{"formula": "rhombohedral Bi3Sc4Se", "sg": "#166", "case": "spin-orbit: if heavy", "xc": "the Boltzmann equation for a metal (r2SCAN, scaled by Ziman's formula, with PBEsol's spin-orbit correction)", "phonon-limited resistivity at 77 K by Ziman's formula in r2SCAN, with any correction for spin-orbit coupling [μΩ cm]": 10.12}